DFT results

With r²SCAN+D3(BJ)-ATM, we obtain for TaMo2N3 (P-6m2) an energy of formation of -0.72 eV per atom. Calculations on Al3AsSb2 (I-4m2) with r²SCAN+D3(BJ) yield an energy of formation of -0.31 eV per atom. Calculations on LiAg7 (Fm-3m) (on the lattice of LiPd7) with PET-OMAD-S (machine-learned potential) yield a shear modulus (Hill average) of 62.33 GPa, a Young's modulus (Hill average) of 169.3 GPa, an elastic constant C11 of 244.1 GPa, an elastic constant C12 of 176.2 GPa, an elastic constant C44 of 93.55 GPa and a Poisson's ratio (Hill average) of 0.358. Measurements on Cu (Fm-3m) find a bulk modulus of 140 GPa (293 K, soft). With r2SCAN, we obtain for Cu (Fm-3m) a bulk modulus of 164 GPa.